Computed values

aqueous cleavage of the Si-H bond of Si(OSiH3)2(SiH3)-H (a cluster model of silicon's native oxide) by HF with H3O⁺, 1 M pre-complexed etchant, +3 explicit H2O, associative route | r²SCAN-D4/SMD//B3LYP-D4 (remark: this method missed its lab check; the change with temperature is unreliable) | log10 of the Eyring rate per bond in s⁻¹ (80 °C, 1 mol/L of preassociated etchant): 1.2
the aqueous cleavage of the Si-O bond of Si(NH2)3-OSiH3 (a cluster model of silicon oxynitride) by H2PO4⁻, 3 further explicit waters, etchant at 1 mol/L, associative path | LC-ωPBE-D3(BJ)/SMD//B3LYP-D4 (remark: this method missed its lab check; the change with temperature is unreliable; probably overstates the barrier, as another protonated group would leave first) | log10 of the Eyring rate per bond in s⁻¹ (80 °C, 1 mol/L of etchant): -1.8 | log10 of the Eyring rate per bond in s⁻¹ (160 °C, 1 mol/L of etchant): 1.1
reaction of the silicon oxynitride model cluster SiF3-OSi(NH2)3 with H3PO4 in water to break the Si–O bond, microsolvated by 3 extra waters, 1 mol/L etchant, associative route | ωB97M-V/C-PCM//B3LYP-D4 (remark: this method missed its lab check; the change with temperature is unreliable) | log10 of the Eyring rate per bond in s⁻¹ (80 °C, 1 mol/L of etchant): 8.9 | log10 of the Eyring rate per bond in s⁻¹ (160 °C, 1 mol/L of etchant): 7.8
Si–Si bond-breaking reaction of HF2⁻ with Si(OH)3-Si(OH)3, a cluster model for silicon, in water, microsolvated by 3 extra waters, 1 mol/L etchant, associative route | ωB97M-V/C-PCM//B3LYP-D4 (remark: this method missed its lab check; the change with temperature is unreliable) | log10 of the Eyring rate per bond in s⁻¹ (80 °C, 1 mol/L of etchant): 1.7